First-principles data

film of Im-3m niobium(111) on R3m potassium nitrate (11-20); r2SCAN+rVV10 (remark: this method failed a lab check: work of separation); interfacial work of separation 5.25 J/m²